Calculated properties

- ordered Ga0.625Al0.375N (R3m), Ga-site B (site 4 of 5), with 5% boron: DFT-HSE06 calculated maximum gap around the Fermi energy 3.475 eV, calculated highest occupied to lowest unoccupied eigenvalue gap 3.475 eV
- Zn4S2SeTe (P3m1), neutral vacant Zn site (next to 3 S and 1 Se), 32-atom simulation cell: DFT-r2SCAN (remark: doubtful) calculated maximum gap around the Fermi energy 1.762 eV
- NaBi2TaO6 (R3), neutral antisite Ta on the Na sublattice, 40-atom simulation cell: OFR2 calculated maximum gap around the Fermi energy 1.219 eV, calculated highest occupied to lowest unoccupied eigenvalue gap 0.470 eV
- Be2La2O5 (C2/c), Br substituting for O (site 3 of 4), 1 in 20: GW (G₀W₀@r2SCAN) calculated maximum gap around the Fermi energy 4.032 eV, calculated highest occupied to lowest unoccupied eigenvalue gap 1.367 eV
- ZrGe2Si3N8 (Imm2): DFT-PBEsol calculated maximum gap around the Fermi energy 1.939 eV, calculated highest occupied to lowest unoccupied eigenvalue gap 1.939 eV
- CaIn2As2O7 (R32), As-site Bi, 1 in every 6 substituted: MS1 calculated maximum gap around the Fermi energy 2.982 eV, calculated highest occupied to lowest unoccupied eigenvalue gap 2.982 eV
- La3Si2N3O4 (I-4m2): DFT-HSE06 calculated maximum gap around the Fermi energy 2.208 eV, calculated highest occupied to lowest unoccupied eigenvalue gap 2.208 eV
- RuCd2C6N6 (P-31m), N-site As, with 16.7% arsenic: r2SCAN+SOC calculated maximum gap around the Fermi energy 2.927 eV, calculated highest occupied to lowest unoccupied eigenvalue gap 2.927 eV